Calculated properties

With rev-vdW-DF2, we obtain for N substituting for S in orthorhombic GeS in Pnma (1 in 16) an a of 10.48 Å, a cell parameter along the b axis of 3.598 Å, a c-axis lattice parameter of 4.395 Å, an average of the 3 shortest interatomic distances from the doping site of 1.944 Å and a volumetric strain based on volume per atom of -1.219 %.
Calculations on Ga2NP in P-4m2 with DFT (LDA) yield an a of 3.492 Å and a c-axis lattice parameter of 4.918 Å.
Calculations on GeMgO₆Si₂ in R3 with rev-vdW-DF2 yield an a of 4.732 Å, a c-axis lattice parameter of 18.05 Å, a mass per unit volume of 3.545 g/cm³, a mean nearest-neighbour (NN) spacing of 1.819 Å and a mean interlayer d-spacing of 6.016 Å.
Calculations on In2AlSb2As in P3m1 with DFT-PBEsol yield an a of 4.431 Å, a c-axis lattice parameter of 10.81 Å, a mass per unit volume of 5.196 g/cm³, a mean nearest-neighbour (NN) spacing of 2.639 Å and a minimum distance between any two atoms of 2.458 Å.